Within r²SCAN+rVV10, potassium cadmium arsenide (K₄CdAs₂) (R-3m) is found to have a density of 2.64 g/cm³, an energy above competing phases of -27 meV/atom and a cohesive energy of 2.12 eV/atom.

Mn5CuGa4 (P4/mmm) was studied in r²SCAN, where its density equals 7.29 g/cm³, its energy above competing phases equals 38 meV/atom, its cohesive energy equals 3.32 eV/atom and its states at Fermi level equals 0.40 per eV per atom.

chalcopyrite-type BeSiP₂ was studied in r²SCAN, where its density equals 2.46 g/cm³, its energy above competing phases equals -153 meV/atom and its cohesive energy equals 4.27 eV/atom.

copper magnesium indium telluride (CuMgInTe₃) (Cm) was studied in r²SCAN+rVV10, where its density equals 5.22 g/cm³, its energy above competing phases equals 26 meV/atom and its cohesive energy equals 3.21 eV/atom.

As1 Pr4 S3 (Pm-3m) was studied in r²SCAN+rVV10, where its density equals 6.05 g/cm³, its energy above competing phases equals 1 meV/atom and its states at Fermi level equals 0.40 per eV per atom.

α-Cu₃V₂O₈ (P-1) was studied in r²SCAN+U+rVV10, where its density equals 4.59 g/cm³ and its energy above competing phases equals 11 meV/atom. When Cu3V2O8 (P-1) is measured, the density is 4.5 g/cm³ (mcbirneyite, calculated from X-ray cell).

Within r²SCAN, Sc2TeS2 (Immm) is found to have a density of 3.71 g/cm³, an energy above competing phases of 20 meV/atom and a cohesive energy of 5.17 eV/atom.

Within optB86b-vdW, Ge3 Te4 (R-3m) is found to have a density of 6.30 g/cm³, an energy above competing phases of 26 meV/atom and a states at Fermi level of 0.63 per eV per atom.